compound	system	theory	remark	result
wet-etch step in which aqueous OH⁻ breaks the SiF$_{2}$-Si bond on a Si(100)-like edge of the H-capped Si10 cage	3 additional explicit H₂O, etchant at 1 mol L⁻¹, associative reaction path	r²SCAN-D4/SMD//B3LYP-D4	this method missed its lab check; rough, as its top isn't a saddle	Gibbs free energy of activation ΔG‡ at 25 °C for the greatest climb from the reactants or any previously reached minimum 39.0 kJ mol⁻¹; log10 of the reaction rate per bond in 1/s from the Eyring equation at 25 °C with 1 M etchant 6.0
aqueous oxidation of the Si-H bond of Si(SiH3)2F-H (a cluster model of silicon) by H2O2 with HF	3 extra explicit H2O, preassociated etchant at 1 mol/L, concerted oxidation	LC-ωPBE-D3(BJ)/SMD//B3LYP-D4	this method missed its lab check	Gibbs free energy of activation ΔG‡ at 25 °C for the greatest climb from the reactants or any previously reached minimum 120.5 kJ mol⁻¹; decadic logarithm of the Eyring–Polanyi rate per bond in s⁻¹ at 25 °C with the pre-formed etchant complex at 1 mol dm⁻³ -8.3